At the CCSD(T) with measured sublimation enthalpies level, deposition of solid Mo from gaseous Mo(CH₂CHCHCH₂)₃ and O₂ by Mo(CH₂CHCHCH₂)₃ + 12 O₂ → Mo + 12 CO₂ + 9 H₂, with all other species gaseous shows a reaction enthalpy at 298 K of -52.84 eV.

According to CCSD(T) with measured sublimation enthalpies, the reaction RhCp(CO)2(g) + 5/2 O3(g) → Rh(s) + 3/4 CpH(g) + CO2(g) + 9/4 CO(g) + 5/2 O2(g) + 1/4 H2O(g) has a reaction enthalpy at 298 K of -8.35 eV.

According to CCSD(T) with measured sublimation enthalpies, the reaction Ru(dmbd)(CO)3(g) + 3 N2H4(g) → Ru(s) + 6 HCN(g) + 3 CO(g) + 8 H2(g) (dmbd: 2,3-dimethylbutadiene) has a reaction enthalpy at 298 K of 6.53 eV.

According to ωB97M(2) with measured sublimation enthalpies and rev-vdW-DF2's formation energy of the solid, the reaction IrCl(CO)3(g) + SiHCl3(g) + 3/2 H2(g) → IrSi(s) + 3 CO(g) + 4 HCl(g) (remark: the same calculation in ωB97M-V missed its lab check) has a reaction enthalpy at 298 K of 2.67 eV.

According to ωB97M(2) with measured sublimation enthalpies and rev-vdW-DF2's formation energy of the solid, the reaction MoO2Br2(g) + 5 SiH2Cl2(g) → MoSi2(s) + SiBr2(g) + 2 SiO(g) + 10 HCl(g) (remark: the same calculation in ωB97M-V missed its lab check) has a reaction enthalpy at 298 K of 8.43 eV.

At the CCSD(T) with measured sublimation enthalpies and rev-vdW-DF2's formation energy of the solid level, the reaction 3 Rh(CH2CHCH2)3(g) + 8 SiH3Cl(g) → Rh3Si4(s) + 9 CH3CHCH2(g) + 4 SiCl2(g) + 15/2 H2(g) shows a reaction enthalpy at 298 K of -5.99 eV.

According to ωB97M(2) with measured sublimation enthalpies and rev-vdW-DF2's formation energy of the solid, the reaction Ni(acac)2(g) + Si2H6(g) → NiSi2(s) + 3 C2H2(g) + 4 CO(g) + 7 H2(g) (acac: acetylacetonate) (remark: the same calculation in ωB97M-V missed its lab check) has a reaction enthalpy at 298 K of 9.29 eV.

At the CCSD(T) with measured sublimation enthalpies and rev-vdW-DF2's formation energy of the solid level, the reaction Nb(CH3)3Cl2(g) + 7 SiH4(g) → NbSi2(s) + 3 SiH3CH3(g) + 2 SiH3Cl(g) + 13/2 H2(g) shows a reaction enthalpy at 298 K of -4.85 eV.

According to ωB97M-V with measured sublimation enthalpies and rev-vdW-DF2's formation energy of the solid, the reaction Co(Me-amd)2(g) + Si2H6(g) → CoSi2(s) + 2 CH3NC(CH3)NCH2(g) + 4 H2(g) (Me-amd: N,N'-dimethylacetamidinate) (remark: this method missed its lab check) has a reaction enthalpy at 298 K of -0.40 eV.

According to ωB97M-V with measured sublimation enthalpies and rev-vdW-DF2's formation energy of the solid, the reaction 1/2 [CoCl2]2(g) + SiCl4(g) + 3 H2(g) → CoSi(s) + 6 HCl(g) (remark: this method missed its lab check) has a reaction enthalpy at 298 K of 1.59 eV.

According to ωB97M-V with measured sublimation enthalpies and rev-vdW-DF2's formation energy of the solid, the reaction TaBr5(g) + 3/2 Si3H8(g) → TaSi2(s) + 5/2 SiBr2(g) + 6 H2(g) (remark: this method missed its lab check) has a reaction enthalpy at 298 K of 0.62 eV.

According to ωB97M(2) with measured sublimation enthalpies and rev-vdW-DF2's formation energy of the solid, the reaction Ir(CH2CHCH2)3(g) + 3/2 Al(CH3)2Cl(g) → IrAl(s) + 1/2 AlCl3(g) + 3 CH3CHCH2(g) + 3/2 C2H2(g) + 3/2 H2(g) (remark: the same calculation in ωB97M-V missed its lab check) has a reaction enthalpy at 298 K of 1.58 eV.

According to ωB97M(2) with measured sublimation enthalpies and rev-vdW-DF2's formation energy of the solid, the reaction 1/2 [ScBr3]2(g) + 3 [AlI3]2(g) + 6 H2(g) → Al3Sc(s) + 3 AlBrI2(g) + 12 HI(g) (remark: the same calculation in ωB97M-V missed its lab check) has a reaction enthalpy at 298 K of 14.93 eV.

At the ωB97M-V with measured sublimation enthalpies and rev-vdW-DF2's formation energy of the solid level, the reaction 6 Al(N(CH3)2)3(g) + TiCpCl3(g) → Al3Ti(s) + 3 AlCl(g) + 18 CH3NCH2(g) + 5/2 C2H2(g) + 9 H2(g) (remark: this method missed its lab check) shows a reaction enthalpy at 298 K of 33.59 eV.

At the ωB97M-V with measured sublimation enthalpies and rev-vdW-DF2's formation energy of the solid level, the reaction 3 Pt(CH2CHCH2)2(g) + SiH2Cl2(g) → Pt3Si(s) + 3 CH3CHCH2(g) + 3/2 C2H4(g) + 3 C2H2(g) + 2 HCl(g) (remark: this method missed its lab check) shows a reaction enthalpy at 298 K of 0.18 eV.

According to ωB97M(2) with measured sublimation enthalpies, the reaction Ir(CH2CHCH2)3(g) + 51/4 O2(g) → Ir(s) + 9 CO2(g) + 15/2 H2O(g) (remark: the same calculation in ωB97M-V missed its lab check) has a reaction enthalpy at 298 K of -56.29 eV.

At the CCSD(T) with measured sublimation enthalpies and rev-vdW-DF2's formation energy of the solid level, the reaction TiBr4(g) + Si3H8(g) → TiSi(s) + 2 SiBr2(g) + 4 H2(g) shows a reaction enthalpy at 298 K of 2.25 eV.

According to ωB97M-V with measured sublimation enthalpies and rev-vdW-DF2's formation energy of the solid, the reaction 2 Ni(PF3)4(g) + SiCl4(g) + 2 H2(g) → Ni2Si(s) + 8 PF3(g) + 4 HCl(g) (remark: this method missed its lab check) has a reaction enthalpy at 298 K of 3.44 eV.

According to ωB97M-V with measured sublimation enthalpies and rev-vdW-DF2's formation energy of the solid, the reaction 1/2 [RhCl(CO)2]2(g) + 3/2 [Al(CH3)2Cl]2(g) + 2 H2(g) → RhAl(s) + 2 Al(CH3)Cl2(g) + 2 CO(g) + 4 CH4(g) (remark: this method missed its lab check) has a reaction enthalpy at 298 K of -2.67 eV.

At the ωB97M-V with measured sublimation enthalpies and rev-vdW-DF2's formation energy of the solid level, the reaction 1/2 [Cu(iPr-amd)]2(g) + 3 Al(CH3)3(g) + 7/2 H2(g) → CuAl2(s) + Al(iPr-amd)(CH3)2(g) + 7 CH4(g) (iPr-amd: N,N'-diisopropylacetamidinate) (remark: this method missed its lab check) shows a reaction enthalpy at 298 K of -6.43 eV.

At the ωB97M(2) with measured sublimation enthalpies and rev-vdW-DF2's formation energy of the solid level, the reaction Ta(N(CH3)2)5(g) + 3 Al(C2H5)3(g) → Al3Ta(s) + 5 CH3NCH2(g) + 9/2 C2H4(g) + 9/2 C2H6(g) + 5/2 H2(g) (remark: the same calculation in ωB97M-V missed its lab check) shows a reaction enthalpy at 298 K of 6.22 eV.

At the ωB97M(2) with measured sublimation enthalpies and rev-vdW-DF2's formation energy of the solid level, the reaction Ru(Me-amd)2(CO)2(g) + 6 Al(C2H5)3(g) → RuAl6(s) + 2 CH3CHNCH3(g) + 13 C2H4(g) + 6 C2H6(g) + 2 CO(g) + 2 NH3(g) (Me-amd: N,N'-dimethylacetamidinate) (remark: the same calculation in ωB97M-V missed its lab check) shows a reaction enthalpy at 298 K of 4.90 eV.

According to ωB97M(2) with measured sublimation enthalpies and rev-vdW-DF2's formation energy of the solid, the reaction Ni(acac)2(g) + SiH3CH3(g) → NiSi(s) + 1/2 CH2CCHCCH(g) + 3/2 CH3CCH(g) + 4 CO(g) + 6 H2(g) (acac: acetylacetonate) (remark: the same calculation in ωB97M-V missed its lab check) has a reaction enthalpy at 298 K of 8.27 eV.